Simulation summary

Crystal & Symmetry & Functional & Remark & Enthalpy of formation [eV/atom] \\
\hline
CaAgGaAl$_2$ & I4mm & MS2 & - & -0.35 \\
TiNbAl$_6$ & C2/m & DFT-PBEsol & - & -0.42 \\
Nb3Mo3Ge2Si & P-62m & SevenNet-0 (machine-learned potential) & - & -0.47 \\
Sr$_2$AuO$_2$Br & R$\bar{3}$m & DFT-HSE06 & doubtful: it includes the strain energy of another functional's geometry & -2.12 \\
Ti$_2$HfZn & I4/mmm & DFT-HSE06 & doubtful: it includes the strain energy of another functional's geometry & 0.01 \\
BaCaPI & R3m & PET-OMat-S+D3(BJ) (machine-learned potential) & - & -1.55 \\
RbLiZnF6 & P312 & r2SCAN+SOC & - & -2.15 \\
LuHfZr$_2$ & Cmmm & BLYP & doubtful: it includes the strain energy of another functional's geometry & 0.11 \\
LaZrNbO$_6$ & P312 & MACE-MPA-0 (machine-learned potential) & - & -3.29 \\
Sn2TiS3Se3 & R3 & r2SCAN+rVV10 & - & -0.76 \\
TiRuNi2 & P4/mmm & DFT-PBEsol & - & -0.38 \\
SrCuCl$_4$ & I4/mcm & DFT-PBEsol & not the ground state & -1.52 \\
YScCS & R3m & DFT-PBEsol & - & -1.37 \\
Cu$_2$Ni$_3$Sn$_2$ & R$\bar{3}$m & MACE-MPA-0 (machine-learned potential) & - & -0.06 \\
ordered PdGe$_{0.2}$Si$_{0.8}$ & P4/mmm & DFT-r2SCAN & - & -0.21 \\
GaGe$_2$Sb & I$\bar{4}$2d & DFT-PBEsol & - & 0.03 \\
Zr$_6$PtSb$_2$ & P$\bar{6}$2m & SevenNet-l3i5 (machine-learned potential) & - & -0.72 \\
NbPt3 & Pm-3m & r2SCAN-L & - & -0.50 \\
CdZn$_3$Se$_2$Te$_2$ & R3m & DFT-PBEsol & - & -0.46 \\
ordered Sn$_{0.5}$Ge$_{0.5}$S$_2$ & Pc & DFT-PBEsol & - & -0.32 \\
Na$_4$Zr$_2$Se$_3$S$_3$ & Cm & PET-OMat-S+D3(BJ) (machine-learned potential) & - & -1.38 \\
Nb$_2$SO$_3$ & Pm & DFT-r2SCAN & doubtful: it includes the strain energy of another functional's geometry & -2.11 \\
SnCu₂STeSe & P2₁, No. 4 & DFT-PBEsol & - & -0.21 \\
Pt$_2$PdAl & P4/mbm & AM05 & - & -0.67 \\
Ti$_2$TaW$_3$ & Cmmm & AM05 & - & 0.03 \\
PtZnF$_4$ & I$\bar{4}$ & DFT-HSE06 & doubtful: it includes the strain energy of another functional's geometry & -1.72 \\
ScMnPt$_2$ & I4/mmm & DFT-PBEsol & - & -0.76 \\
Sc$_2$GeTe$_4$ & C2/m & DFT (LDA) & - & -0.88 \\
YNbO$_4$ & I4$_1$/amd & WC & doubtful: it includes the strain energy of another functional's geometry & -3.17 \\
BaLaGa$_2$O$_6$ & Fm$\bar{3}$m & DFT (LDA) & - & -2.60 \\
HgPb$_4$S$_5$ & R$\bar{3}$m & DFT (LDA) & - & -0.63 \\
Ca$_3$SnGe$_2$Te$_6$ & P1 & DFT-r2SCAN & - & -0.99 \\